DFT results

We ran HSE06-D3(BJ)//r²SCAN+rVV10 on the reaction Si-H* + Si3H8 → Si-SiH2(SiH3)* + SiH4 on Si(100)-(2×1), with one H on each dimer atom (1.18 nm² cell) (remark: r2SCAN+rVV10 missed its lab check on barriers) and found that its activation energy Ea referenced to the adsorbed state is 2.23 eV and its transition-state energy referenced to the reactants at infinite separation is 1.56 eV.